Compound, Space group, System, Theory, Remark, ⁸⁹Y principal hyperfine coupling constant (smallest in magnitude) [MHz], ⁸⁹Y HFC principal value (middle in magnitude) [MHz], Largest-magnitude principal component of A(⁸⁹Y) [MHz]
cubic O3Y2, No. 206, "defect pair of a vacancy on the O sublattice and Y-site Zr (VO–ZrY), charge 0, spin 1/2, on the Y site with 6 O at a mean 2.28 Å, about C1 symmetry, nucleus: Y with 5 O at 2.23 to 2.32 Å, 4.3 Å from the atom with the most spin", HSE06, the isotropic part lacks core polarization, -30.1, -33.0, -43.0